Simulation summary

Crystal & Case & Theory & Remark & Result \\
\hline
α-cristobalite SiO2(101) with 4.9 single silanols per nm² & reaction O-HfCl3* + Me2NNH2 → O-HfCl2(NHNMe2)* + HCl (co-reactant's ligand exchange; following O-H* + HfCl4 → O-HfCl3* + HCl; the grafted Hf is bonded to one O and one OH of the surface), 1.63 nm² cell & transition-state theory on rev-vdW-DF2//r²SCAN+rVV10 & r2SCAN+rVV10 missed its lab check on barriers; a barrierless path may exist; a lower path may exist; the products lie above the transition state; the saddle may be that of another motion & log10 k_ads→TS (k in s⁻¹) at 300 °C 7.0; log10 k_ads→TS (k in s⁻¹) at 400 °C 8.1 \\
β-Si3N4(0001) with 6.0 NH2 and 6.0 NH per nm² & reaction N-SiH2(NEt2)* + N → N-SiH(NEt2)* + NH (hydrogen abstraction by a radical; following N-H* + SiH2(NEt2)2 → N-SiH2(NEt2)* + HNEt2; the grafted Si is bonded to one NH of the surface), 1.50 nm² cell & transition-state theory on rev-vdW-DF2//r²SCAN+rVV10 & not checked against measurements; the products lie above the transition state & log10 surface reaction rate constant (s⁻¹, from the adsorbed state, 100 °C) 11.3; log10 surface reaction rate constant (s⁻¹, from the adsorbed state, 200 °C) 11.6; log10 surface reaction rate constant (s⁻¹, from the adsorbed state, 300 °C) 11.7 \\
Re(0001) bearing 8.6 terrace O per nm² & etch step *ReO + *O → ReO2(g) (the Re is an adatom, and takes O from the terrace), 1.05 nm² surface cell & transition-state theory on r²SCAN+rVV10 & not checked against measurements; the products lie above the transition state & decimal logarithm of the rate constant for surmounting the barrier (s⁻¹) at T = 25 °C -4.4; decimal logarithm of the rate constant for surmounting the barrier (s⁻¹) at T = 250 °C 2.9; decimal logarithm of the rate constant for surmounting the barrier (s⁻¹) at T = 600 °C 6.8 \\
otherwise bare Si(001)-2×1 surface with rebonded SB-type steps & reaction CH3* + H* → CH4(g) (recombinative desorption) at two neighbouring rebonded atoms at a step's foot (Si-CH3 and Si-H), 4.73 nm² surface cell & transition-state theory on RPBE//r²SCAN+rVV10 & r2SCAN+rVV10 missed its lab check on barriers; a structure isn't fully relaxed; its electronic state is in doubt; the steps were kept buckled, though a level form with spins is lower in some methods & decadic logarithm of the kinetic constant for passing over the barrier, k in s⁻¹, at 400 °C -7.6; decadic logarithm of the kinetic constant for passing over the barrier, k in s⁻¹, at 600 °C -2.8; decadic logarithm of the kinetic constant for passing over the barrier, k in s⁻¹, at 800 °C 0.3; decadic logarithm of the kinetic constant for passing over the barrier, k in s⁻¹, at 1000 °C 2.3 \\
otherwise clean Si(001)-2×1, with its top layer of Ge & reaction AsH* → As* + H* (decomposition of an adsorbed fragment; the group's H moves to a surface Ge atom that is two bonds from its site) bridging the two atoms of one dimer (Ge and Ge), 2.36 nm² supercell & transition-state theory on r²SCAN+rVV10 & this method missed its lab check on barriers & barrier-crossing rate constant at 400 °C expressed as log10(k/s⁻¹) 4.8; barrier-crossing rate constant at 600 °C expressed as log10(k/s⁻¹) 6.7; barrier-crossing rate constant at 800 °C expressed as log10(k/s⁻¹) 7.8; barrier-crossing rate constant at 1000 °C expressed as log10(k/s⁻¹) 8.6 \\
NiAl(110) at a terrace Br density of 1.1 per nm² & etch step *AlBr + *Br → AlBr2(g) (the Al is an adatom, and takes Br from the terrace), 0.92 nm² surface cell & transition-state theory on r²SCAN+rVV10 & not checked against measurements; a higher saddle may lie on the way; the products lie above the transition state & decimal logarithm of the rate constant for surmounting the barrier (s⁻¹) at T = 25 °C 9.4; decimal logarithm of the rate constant for surmounting the barrier (s⁻¹) at T = 250 °C 10.7; decimal logarithm of the rate constant for surmounting the barrier (s⁻¹) at T = 600 °C 11.4 \\
(110) surface of CuCl & ligand transfer Cl* + Hacac → acac* + HCl, which hands acac to a top Cu atom (originally bonded to 3 Cl), 1.60 nm² surface cell & transition-state theory on ωB97M-V//r²SCAN+rVV10 & r2SCAN+rVV10 missed its lab check on barriers; a lower path may exist; the products lie above the transition state; the whole slab distorted, so it may not be the real surface & log10 k_ads→TS (s⁻¹) at 150 °C, adsorbed state as reactant -8.5; log10 k_ads→TS (s⁻¹) at 250 °C, adsorbed state as reactant -4.1; log10 k_ads→TS (s⁻¹) at 350 °C, adsorbed state as reactant -1.1 \\
clean Si0.75Ge0.25(001)-(2×1) at the in-plane lattice constant of Si (−1.0% strain) & reaction Si2H6(g) → Si2H5* + H* (dissociative adsorption; Si2H5 goes to the Ge atom and H to the Si atom) at the two atoms of one dimer (bare Si and bare Ge), 2.36 nm² surface cell & transition-state theory on HSE06-D3(BJ)//r²SCAN+rVV10 & r2SCAN+rVV10 missed its lab check on barriers; one random arrangement of the alloy & log10 k_ads→TS (k in s⁻¹) at 800 °C 10.0; log10 k_ads→TS (k in s⁻¹) at 1000 °C 10.3 \\
hydroxylated wurtzite ZnO(0001), with 5.6 bridging OH per nm² & reaction O-H* + O-ZnEt* → (O)2Zn* + C2H6 (later ligand exchange; following O-H* + ZnEt2 → O-ZnEt* + C2H6; the grafted Zn is bonded to one O and one OH of the surface), 1.08 nm² cell & transition-state theory on RPBE//r²SCAN+rVV10 & r2SCAN+rVV10 missed its lab check on barriers; may be largely strain; the polar slab has an unscreened field & decadic logarithm of the kinetic constant for passing over the barrier, k in s⁻¹, at 100 °C -5.5; decadic logarithm of the kinetic constant for passing over the barrier, k in s⁻¹, at 200 °C -1.8; decadic logarithm of the kinetic constant for passing over the barrier, k in s⁻¹, at 300 °C 0.6; decadic logarithm of the kinetic constant for passing over the barrier, k in s⁻¹, at 400 °C 2.3 \\
clean Si(001)-2×1 & reaction BH3(g) → BH2* + H* (dissociative adsorption; BH2 goes to the Sn atom and H to the Si atom) at the two atoms of one dimer (bare Si and bare Sn), 2.36 nm² cell & transition-state theory on rev-vdW-DF2//r²SCAN+rVV10 & r2SCAN+rVV10 missed its lab check on barriers & log10 k_ads→TS (k in s⁻¹) at 400 °C 11.4; log10 k_ads→TS (k in s⁻¹) at 600 °C 11.8; log10 k_ads→TS (k in s⁻¹) at 800 °C 12.0; log10 k_ads→TS (k in s⁻¹) at 1000 °C 12.2 \\
Ge(100)-(2×1), with one Cl on each dimer atom & etch step (*Ge)GeCl3 → *GeCl + GeCl2(g) (GeCl2 leaving; once the site has reacted with 2 Cl2), 1.28 nm² cell & transition-state theory on HSE06-D3(BJ)//r²SCAN+rVV10 & r2SCAN+rVV10 missed its lab check on barriers; includes the strain of a crowded layer & decimal logarithm of the rate constant for surmounting the barrier (s⁻¹) at T = 25 °C 4.7; decimal logarithm of the rate constant for surmounting the barrier (s⁻¹) at T = 250 °C 8.2; decimal logarithm of the rate constant for surmounting the barrier (s⁻¹) at T = 600 °C 10.0 \\
clean Ge(001)-2×1 & reaction B (second layer) + Ge (top layer) → B (top layer) + Ge (second layer) (direct exchange between the top two layers; the two bonded atoms swap places directly, with no adatom or vacancy to help), 2.56 nm² cell & transition-state theory on rev-vdW-DF2//r²SCAN+rVV10 & not checked against measurements; a bare dimer is flat rather than buckled in some state & decadic logarithm of the kinetic constant for passing over the barrier, k in s⁻¹, at 300 °C -2.5; decadic logarithm of the kinetic constant for passing over the barrier, k in s⁻¹, at 400 °C -0.1; decadic logarithm of the kinetic constant for passing over the barrier, k in s⁻¹, at 500 °C 1.7 \\
bare InP(110) & reaction N (adatom) + P (top layer) → N (top layer) + P (adatom) (an adatom's exchange into the top layer), 1.47 nm² surface cell & transition-state theory on RPBE//r²SCAN+rVV10 & not checked against measurements; its electronic state is in doubt & base-10 logarithm of the rate constant (s⁻¹) at 400 °C, with an intermediate as the initial state -0.6; base-10 logarithm of the rate constant (s⁻¹) at 550 °C, with an intermediate as the initial state 1.9; base-10 logarithm of the rate constant (s⁻¹) at 700 °C, with an intermediate as the initial state 3.6 \\
bare Pt(111) facet & reaction Cl* + SiMe3* → SiMe3Cl (ligand's removal by a reducing agent's fragment; following SiMe3Cl → SiMe3* + Cl*; the grafted Si is bonded to one Pt of the surface), 1.07 nm² surface cell & transition-state theory on rev-vdW-DF2//r²SCAN+rVV10 & not checked against measurements; its electronic state is in doubt & decadic logarithm of the kinetic constant for passing over the barrier, k in s⁻¹, at 100 °C -4.4; decadic logarithm of the kinetic constant for passing over the barrier, k in s⁻¹, at 200 °C -0.8; decadic logarithm of the kinetic constant for passing over the barrier, k in s⁻¹, at 300 °C 1.6; decadic logarithm of the kinetic constant for passing over the barrier, k in s⁻¹, at 400 °C 3.2 \\
otherwise clean Ge(001)-2×1 in which the first atom's dimer partner is one Sn atom & reaction Cl* + H* → HCl(g) (recombinative desorption) at neighbouring atoms of two dimers in one row (Ge-Cl and Ge-H), 2.56 nm² surface cell & transition-state theory on rev-vdW-DF2//r²SCAN+rVV10 & r2SCAN+rVV10 missed its lab check on barriers; the products lie above the transition state & decadic logarithm of the kinetic constant for passing over the barrier, k in s⁻¹, at 300 °C 2.9; decadic logarithm of the kinetic constant for passing over the barrier, k in s⁻¹, at 400 °C 4.4; decadic logarithm of the kinetic constant for passing over the barrier, k in s⁻¹, at 500 °C 5.5 \\
AlN(10-10), with one NH2 on each top Al and one H on each top N & reaction N-H* + N-AlMe2* → (N)2AlMe* + CH4 (later ligand exchange; following N-H* + AlMe3 → N-AlMe2* + CH4; the grafted Al is bonded to one N and one NH2 of the surface), 0.93 nm² cell & transition-state theory on RPBE//r²SCAN+rVV10 & r2SCAN+rVV10 missed its lab check on barriers; a higher saddle may lie on the way; a lower path may exist & decadic logarithm of the kinetic constant for passing over the barrier, k in s⁻¹, at 100 °C -5.8; decadic logarithm of the kinetic constant for passing over the barrier, k in s⁻¹, at 200 °C -1.9; decadic logarithm of the kinetic constant for passing over the barrier, k in s⁻¹, at 300 °C 0.7; decadic logarithm of the kinetic constant for passing over the barrier, k in s⁻¹, at 400 °C 2.6 \\
W(110) with 5.3 Cl per nm² on its terrace & etch step *WOCl3 + *Cl → WOCl4(g) (the W is an adatom, and takes Cl from the terrace), 1.13 nm² cell & transition-state theory on RPBE//r²SCAN+rVV10 & not checked against measurements; the products lie above the transition state & decimal logarithm of the rate constant for surmounting the barrier (s⁻¹) at T = 25 °C 3.1; decimal logarithm of the rate constant for surmounting the barrier (s⁻¹) at T = 250 °C 7.2; decimal logarithm of the rate constant for surmounting the barrier (s⁻¹) at T = 600 °C 9.4 \\
fivefold-coordinated site on ScF3(100) & ligand transfer F* + Si(CH3)4 → CH3* + SiF(CH3)3, which hands CH3 to a top Sc atom (originally bonded to 5 F), 1.62 nm² surface cell & transition-state theory on HSE06-D3(BJ)//r²SCAN+rVV10 & r2SCAN+rVV10 missed its lab check on barriers; the products lie above the transition state & log10 k_ads→TS (s⁻¹) at 150 °C, adsorbed state as reactant -10.6; log10 k_ads→TS (s⁻¹) at 250 °C, adsorbed state as reactant -6.2; log10 k_ads→TS (s⁻¹) at 350 °C, adsorbed state as reactant -3.2 \\
clean Si(001)-2x1 with its in-plane lattice constant changed by +3.0% & reaction As (adatom) + Si (top layer) → As (top layer) + Si (adatom) (an adatom's exchange into the top layer), 2.51 nm² surface cell & transition-state theory on rev-vdW-DF2//r²SCAN+rVV10 & not checked against measurements; a bare dimer is flat rather than buckled in some state; a structure isn't fully relaxed; its electronic state is in doubt; on this stretched face a flat dimer may be lower & decadic logarithm of the kinetic constant for passing over the barrier, k in s⁻¹, at 400 °C 4.8; decadic logarithm of the kinetic constant for passing over the barrier, k in s⁻¹, at 600 °C 6.7; decadic logarithm of the kinetic constant for passing over the barrier, k in s⁻¹, at 800 °C 7.9; decadic logarithm of the kinetic constant for passing over the barrier, k in s⁻¹, at 1000 °C 8.7 \\
clean Si(001)-(2×1) with a top layer of As & reaction P (adatom) + As (top layer) → P (top layer) + As (adatom) (an adatom's exchange into the top layer), 2.36 nm² surface cell & transition-state theory on rev-vdW-DF2//r²SCAN+rVV10 & not checked against measurements & decadic logarithm of the kinetic constant for passing over the barrier, k in s⁻¹, at 400 °C 7.3; decadic logarithm of the kinetic constant for passing over the barrier, k in s⁻¹, at 600 °C 8.6; decadic logarithm of the kinetic constant for passing over the barrier, k in s⁻¹, at 800 °C 9.3; decadic logarithm of the kinetic constant for passing over the barrier, k in s⁻¹, at 1000 °C 9.9 \\
fluorinated (-111) surface of monoclinic HfO2 with 18.3 F atoms per nm² & ligand transfer F* + BCl3 → Cl* + BFCl2, which hands Cl to a top Hf atom (originally bonded to 5 F and 3 O; already with 2 Cl in place of as many F; already 2.8 Å from its original site), 1.31 nm² surface cell & transition-state theory on ωB97M-V//r²SCAN+rVV10 & r2SCAN+rVV10 missed its lab check on barriers; a higher saddle may lie on the way; other bonds change too; the products lie above the transition state; the saddle covers only a later part of the step; the starting surface has a lower form; the surface is metastable, as it has a lower form & log10 k_ads→TS (s⁻¹) at 150 °C, adsorbed state as reactant 10.5; log10 k_ads→TS (s⁻¹) at 250 °C, adsorbed state as reactant 11.0; log10 k_ads→TS (s⁻¹) at 350 °C, adsorbed state as reactant 11.4 \\
clean Si(001)-2x1 with its in-plane lattice constant changed by +3.0% & reaction P (second layer) + Si (top layer) → P (top layer) + Si (second layer) (direct exchange between the top two layers; the two bonded atoms swap places directly, with no adatom or vacancy to help), 2.51 nm² surface cell & transition-state theory on RPBE//r²SCAN+rVV10 & not checked against measurements; a bare dimer is flat rather than buckled in some state; on this stretched face a flat dimer may be lower & decadic logarithm of the kinetic constant for passing over the barrier, k in s⁻¹, at 400 °C 3.3; decadic logarithm of the kinetic constant for passing over the barrier, k in s⁻¹, at 600 °C 5.4; decadic logarithm of the kinetic constant for passing over the barrier, k in s⁻¹, at 800 °C 6.8; decadic logarithm of the kinetic constant for passing over the barrier, k in s⁻¹, at 1000 °C 7.8 \\
fluorinated α-Al2O3(0001), with 15.3 bridging F per nm² & etch step *AlF3 + *O + HF(g) + HF(g) → *AlF3-F + *O-H + HF(g) (HF splitting its H-F bond over AlF3 and O, with a second HF as the proton's relay), 1.37 nm² cell & transition-state theory on rev-vdW-DF2//r²SCAN+rVV10 & not checked against measurements; a lower path may exist; a surface atom is also pulled from its site & log10 k_ads→TS (s⁻¹) at 25 °C, adsorbed state as reactant -49.8; log10 k_ads→TS (s⁻¹) at 250 °C, adsorbed state as reactant -24.1; log10 k_ads→TS (s⁻¹) at 600 °C, adsorbed state as reactant -10.5 \\
amorphous InGaZnO4 with 6.9×10¹⁴ OH/cm² & reaction O-H* + O-AlMe(OiPr)* → (O)2Al(OiPr)* + CH4 (later ligand exchange; following O-H* + AlMe2(OiPr) → O-AlMe(OiPr)* + CH4; the grafted Al is bonded to two O of the surface), 1.16 nm² surface cell & transition-state theory on HSE06-D3(BJ)//r²SCAN+rVV10 & r2SCAN+rVV10 missed its lab check on barriers; one patch of a glass that a learned potential made & decadic logarithm of the kinetic constant for passing over the barrier, k in s⁻¹, at 100 °C -14.8; decadic logarithm of the kinetic constant for passing over the barrier, k in s⁻¹, at 200 °C -9.0; decadic logarithm of the kinetic constant for passing over the barrier, k in s⁻¹, at 300 °C -5.3; decadic logarithm of the kinetic constant for passing over the barrier, k in s⁻¹, at 400 °C -2.6 \\
hydroxylated β-Ga2O3(010), with 5.8 terminal OH and 5.8 bridging OH per nm² & reaction (O)2GaMe* + H2O → (O)2Ga(OH)* + CH4 (co-reactant's ligand exchange; following O-H* + GaMe3 → O-GaMe2* + CH4 and then O-H* + O-GaMe2* → (O)2GaMe* + CH4; the grafted Ga is bonded to two O and two OH of the surface), 1.37 nm² cell & transition-state theory on rev-vdW-DF2//r²SCAN+rVV10 & r2SCAN+rVV10 missed its lab check on barriers; a higher saddle may lie on the way; a lower path may exist; the barrier may be largely the molecule's release from another site & log10 k_ads→TS (k in s⁻¹) at 400 °C 2.4 \\
(0001)-oriented GaN with −3.0% in-plane lattice strain and an otherwise H-covered surface & reaction CH3* + H* → CH4(g) (recombinative desorption) at two neighbouring top atoms (Ga-CH3 and Ga-H), 0.75 ML H coverage, 0.99 nm² surface cell & transition-state theory on RPBE//r²SCAN+rVV10 & r2SCAN+rVV10 missed its lab check on barriers & decadic logarithm of the kinetic constant for passing over the barrier, k in s⁻¹, at 700 °C 1.1; decadic logarithm of the kinetic constant for passing over the barrier, k in s⁻¹, at 900 °C 3.1; decadic logarithm of the kinetic constant for passing over the barrier, k in s⁻¹, at 1100 °C 4.5 \\